First-principles data

tetragonal SnCdCu2Te4 (I-4, No. 82) by DFT (PBEsol) (remark: doubtful: it relaxed to a cell whose proportions differ from the given one's by over 8%) → computed band gap 0.00 eV
CsInBiH (P3m1), -1% biaxial strain in the (0001) plane by HSE06 hybrid DFT → volume per atom 33.4 Å³/atom
tetragonal Zn2Cd2SeTe3 (P-4m2, No. 115) by evGW0@PBEsol → threshold energy for strong absorption (10 per micrometer) 2.698 eV, optical reflectivity at a wavelength of 589 nm 24.72 %, index of refraction at 589 nm 2.955, Im(ñ) at 589 nm 0.240, index of refraction at 193 nm 1.831, Im(ñ) at 193 nm 2.162
rutile VO2 (P42/mnm), +3% shear strain between [001] and [100] by LDA+SOC → N(E) within ~0.2 eV of EF 0.668 states/eV per atom, maximum site-projected spin moment 0.890 μB, maximum absolute m_orb over all atomic sites 0.019 μB
LiTaPt2 (P4/mmm) by DFT-LDA (remark: doubtful) → ⟨vF⟩ 5.947 10⁵ m/s
orthorhombic Ni2NbTaSi2 (Pmn2_1, No. 31), under 4 GPa pressure by r2SCAN meta-GGA → volume per atom 13.1 Å³/atom
monoclinic AuPd3Ti4 (Pm, No. 6), at the lattice parameters of Zr4Pd3Au by r2SCAN+D3(BJ)-ATM → N(E) within ~0.2 eV of EF 1.113 states/eV per atom
MgZnLa2Al2 (Immm) by HSE06 hybrid DFT → bulk modulus K 47 GPa
tetragonal LaNaCs2Br2Cl4 (I4/mmm, No. 139) by DFT-LDA → volume per atom 32.3 Å³/atom
orthorhombic PtNb3Ta2 (Cmmm, No. 65) by HSE06 hybrid DFT → volume per atom 17.3 Å³/atom
monoclinic Ti5S4Se6 (C2/m, No. 12) by rev-vdW-DF2 → computed band gap 0.00 eV
monoclinic TaMo2WO8 (P2/m, No. 10), [100], [001] shear strain component = +3.38% by PET-OMAD-S (machine-learned potential) → E_strain 12.29 meV per atom, shear stress 10.42 GPa
tetragonal RuTi7 (I4/mmm, No. 139) by r2SCAN-L → N(E) within ~0.2 eV of EF 1.716 states/eV per atom
trigonal Ta2ZrSe4Te2 (P3m1, No. 156), at the lattice parameters of ZrPt2Se4Te2 by r2SCAN+rVV10 → average nearest-neighbor distance ⟨dNN⟩ 2.686 Å, mean distance between the tantalum site and the 6 closest atoms 2.679 Å
Cu4Si2SeSTe4 (Cm) by r2SCAN meta-GGA → N(E) within ~0.4 eV of EF 0.264 states/eV per atom
trigonal Sn2Ag2Ca3Sb4 (P-3m1, No. 164) by r2SCAN+rVV10 → volume per atom 29.3 Å³/atom